[HSE06] 3C-silicon carbide (F4̄3m), complex of interstitial H and C on the Si site (Hᵢ–C_Si), global-minimum configuration found for each charge state (remark: not checked against measurements): lowest principal elastic dipole moment at charge 0 (positive sign: defect expands the lattice) = -13.6 eV, middle principal value of the elastic dipole tensor P_ij at q = 0 (positive = expands the crystal) = -13.6 eV, largest principal value of the elastic dipole tensor in charge state 0 (positive for lattice expansion) = 13.4 eV
[ωB97X-D3(BJ)] gaseous RhO2⁻, singlet, anion of: rhodium dioxide: harmonic normal-mode frequency no. 1 of 3 counted from the lowest = 180 cm^-1, harmonic normal-mode frequency no. 2 of 3 counted from the lowest = 928 cm^-1, harmonic normal-mode frequency no. 3 of 3 counted from the lowest = 970 cm^-1
[rev-vdW-DF2//r²SCAN+rVV10] bare W(110) slab, dicarbonyl(methylcyclopentadienyl)(nitrosyl)molybdenum adsorbed on a full inhibitor layer of acetic acid (bound by AcOH → C2H3O2* + ½ H2; 7.4 per nm²), A = 1.48 nm² per cell (remark: not checked against measurements): molecular adsorption energy, E(surface + molecule) − E(surface) − E(molecule) = -0.43 eV
[PBE0-D3(BJ) on r²SCAN+rVV10 geometries] densified a-SiO₂, reaction Si-O + H2O → Si-OH + H-O of one molecule with one Si-O bond, attack on the Si of an SiO4 unit at one 1.65 Å bond chosen for a low saddle point, leaving O shared by 2 Si with a bridging angle of 123° (remark: barely checked against measurements; the glass is a bond-switching model; probably about 0.2 eV too low, to judge by coupled cluster on molecules): transition-state energy relative to the gas-phase molecule and pristine glass = 0.07 eV, barrier to reaction from the molecule's energetically most favourable state beside the bond = 0.52 eV
[CCSD(T)//PBE0-D3(BJ)] gas-phase reaction SbH2(NHtBu) → SbH + tBuNH2 (remark: not checked against measurements; the products need a change of spin): enthalpy of activation at 298 K (one step) = 170.3 kJ/mol
[HSE06] O-site F dopant in amorphous InGaZnO (In/Ga/Zn = 1/1/4), host O site with Ga/Zn/In/Zn neighbours originally at 1.84/1.99/2.18/2.25 Å, E_F at CB minimum, w.r.t. ½F₂ and ½O₂ (remark: a learned potential made the glass; not checked against measurements; one site in one model; in a larger cell the conduction band may take its electrons): defect formation energy E^f[X^q] for q = -1 = 0.17 eV
[ωB97M-V//ωB97X-D3(BJ)] the gas-phase dissociation OsBr3⁺ → OsBr2 + Br⁺ (remark: not checked against measurements): dissociation energy D_0 = 5.44 eV
[DD-PBE0 on HSE06 geometries] gallium nitride, complex of a Ga vacancy defect and B replacing Ga (VGa–BGa), charge -2, spin 1/2, about C1 symmetry, nucleus: N with 1 B at 1.66 Å and 3 Ga at 1.99 to 2.00 Å, 2.5 Å from the atom with the most spin: ¹⁴N Fermi contact hyperfine constant = 16.7 MHz, dipolar hyperfine coupling T of ¹⁴N (A∥ = A_iso + 2T) = 3.75 MHz, e²Qq/h (¹⁴N) = 0.79 MHz, net unpaired spin inside the atomic Voronoi polyhedron = 0.071 electrons
[B2GP-PLYP-D3(BJ)//ωB97X-D3(BJ)] gaseous AlH2(OMe), name: dihydrido(methoxo)aluminium (remark: not checked against measurements): IE_v = 10.78 eV, AIE = 9.92 eV, electron affinity E(optimized neutral) − E(optimized anion) = 0.04 eV, anion vertical detachment energy = 0.83 eV
[r2SCAN] hexagonal pentatitanium trisilicide (P6₃/mcm), interstitial Ru diffusion: magnetic moment of the ruthenium atom in the minimum-energy configuration = 0.0 μ_B, ground-state relaxation volume = 15.6 Å3, shortest Ru–Ti interatomic distance in the most stable configuration = 2.23 Å
[PBE0-D3(BJ)/SMD//B3LYP-D4] rupture of the silicon–oxygen bond of the low-k organosilicate model compound Si(CH₃)(OH)₂-OH by the combined action of HF and H₃O⁺ in an aqueous medium, 3 more waters included explicitly, 1 mol dm⁻³ etchant with its components already associated, proceeds associatively (remark: this method missed its lab check; the change with temperature is unreliable): decadic logarithm of the Eyring–Polanyi rate per bond in s⁻¹ at 80 °C with the pre-formed etchant complex at 1 mol dm⁻³ = 1.3
[PBEsol] La-doped polar orthorhombic ZrO₂ (Pca2₁) with La on 6.25% of cation sites and charge-compensating vacancies on 1.56% of O sites, biaxially strained (-2%) (001) film, one Zr₃₀La₂O₆₃ special quasi-random supercell, monodomain state, direction 1 the long axis and direction 3 the polar axis, with P measured from fluorite (remark: not checked against measurements): e31 = -0.74 C/m2, e32 = -1.95 C/m2, e15 = -0.05 C/m2, e24 = 0.87 C/m2
[r²SCAN+rVV10] Ir(001)/P4mm-PbTiO₃(001)/Ir(001) junction in short circuit, 17 cation planes thick, ending in TiO2, fcc Ir strained to fit the film, abrupt single-domain model, at the interface that the polarization points away from (remark: not checked against measurements): O(film)–Ir(electrode) contacts per unit interface area = 13.3 per nm², min. contact length (film O to electrode Ir) = 2.04 Å, average O(film)–Ir(electrode) bond length = 2.04 Å, Ti(film)–Ir(electrode) contacts per unit interface area = 26.6 per nm², min. contact length (film Ti to electrode Ir) = 2.98 Å, average Ti(film)–Ir(electrode) bond length = 2.98 Å
[RPBE//rev-vdW-DF2] *CH₃CH₂CH₃ → *CH₃CHCH₃ + *H on Al₃Ti(110) (Al-terminated) (remark: not checked against measurements): energy change of the surface reaction, each species adsorbed on its own = 0.88 eV
[HSE06-D3(BJ) on r²SCAN+rVV10 geometries] a 3-layer stack of MoSe2 in AbA BaB AbA stacking, sites lettered from the bottom, anions in capitals (remark: not checked against measurements): electrostatic potential step Δφ across the slab (vacuum above minus below) = 0.0 mV, 2D polarization P_z (+z upward, normal to the layers) = 0.000 pC/m
[transition-state theory on r²SCAN+rVV10 (no better than guessing on published processes)] pristine TiN(100) against an amorphous SiO₂ surface carrying 4.1 OH groups per nm², initial uptake of (2,4-dimethylpentadienyl)(ethylcyclopentadienyl)ruthenium after the inhibitor pyridine (100 Pa; a full layer wherever it stays), p_precursor = 10 Pa (remark: this method missed its lab check on sticking probabilities; first steps on ideal surfaces, not a film's selectivity; one patch of a glass that a learned potential made; the slab has a lower form; this approach missed its lab check on selectivity; uptake on SiO2 is rough; uptake on TiN(100) may be too low): log₁₀(r(TiN(100))/r(SiO₂)), T = 250 °C = -64.3, log₁₀(r(TiN(100))/r(SiO₂)), T = 350 °C = -55.0
[PBEsol] (221)[11̄0] STGB in rutile SnO₂ (remark: not checked against measurements; the cut leaves faces that lie above the crystal's plain ones): interfacial work of separation = 1.96 J m⁻²
[harmonic transition-state theory on rev-vdW-DF2] Al-terminated RuAl(100) surface reaction Cp → cyclo[CCHCHCHCH] + H (all species adsorbed) (remark: this method missed its lab check on barriers): log10 k_fwd (s⁻¹) at 200 °C = -3.7, log10 k_fwd (s⁻¹) at 300 °C = -0.9, log10 k_fwd (s⁻¹) at 400 °C = 1.0, log10 of the site-normalized backward rate constant in s⁻¹ at unit coverages, 300 °C = 2.1
[HSE06] Pd-for-W substitution in a freestanding 2H-phase WS₂ monolayer (remark: the spin is unsure; may be a broken-symmetry spin state; such sites, shapes and spins missed their lab check): N_↑ − N_↓ (q = 0) = 0.0 μ_B
[PBEsol] SrTiO₃ (perovskite, 8 f.u.) with 1 Sc-for-Ti and 1 Nb-for-Ti substitutions, stress-free P1 cell, most stable ordering found, pseudocubic frame with a ≤ b ≤ c (remark: not checked against measurements; functionals give different space groups; omits the quantum motion that keeps real SrTiO3 non-polar; includes local shifts around the defects): site-averaged Ti polar displacement δ_a = 0.038 Å, average polar shift of Ti in the b direction = 0.042 Å, average c-axis polar displacement of titanium atoms = 0.093 Å
[HSE06 ΔSCF on r²SCAN geometries] beta-silicon nitride, As replacing N (AsN), charge 0, on the N site with 3 Si at 1.73 to 1.74 Å, atom: As with 3 Si at 2.16 to 2.19 Å and 2 N at 2.78 to 2.79 Å, part of the defect (remark: such values missed their lab check): As 3d core-level binding energy shift relative to substitutional As on the Si site in charge state +1 = -5.14 eV
[r²SCAN+rVV10] single bismuth atom on the (110) face of molybdenum: shortest distance to an Mo atom at the transition state of the lowest-barrier hop = 2.77 Å, height h at the TS of the most favorable hop, above the top atom of the clean surface = 2.34 Å, Bader charge at the saddle point for the most favorable hop = -0.22 e, size of the adatom's Hirshfeld spin moment at the activated state of the easiest hop = 0.00 μ_B
[r²SCAN+rVV10] silicon dangling bond back-bonded to one oxygen and two germanium atoms near the interface of HfO₂/SiO₂ on Si₀.₇₅Ge₀.₂₅(001) biaxially strained to match silicon, 0.4 Å into the Si0.75Ge0.25 from interface 4, the lower (001) face of Si0.75Ge0.25 against SiO2, total charge 0, reaction: Si• + NH3 → Si-NH2 + H (remark: one path at one site in one model; the bonds that change differ from those named; the end was held apart, and is no minimum; the released atom ends up bonded, not free; a doubtful saddle; no saddle lies above both ends; not checked against measurements): activation energy for the reverse reaction, E_a,r = 0.00 eV
[ωB97M-V/SMD//B3LYP-D4] H₂F₃⁻-induced splitting of the Si–N bond of the water-solvated silicon nitride cluster Si(NHSiH₃)₂(OH)-NHSiH₃, with 3 extra explicit water molecules and 1 M etchant, via an associative route (remark: this method missed its lab check): electronic energy of the reactant complex relative to the isolated reactants = -43.9 kJ/mol, electronic energy of the Si–F bond-forming first transition state with respect to the separated reactants = -37.8 kJ/mol, electronic energy of the adduct intermediate relative to the separated reactants = -72.6 kJ/mol, second-step (Si–N bond scission) transition-state electronic energy relative to the reactants at infinite separation = -74.4 kJ/mol, electronic energy of the product complex relative to the isolated reactants = -133.7 kJ/mol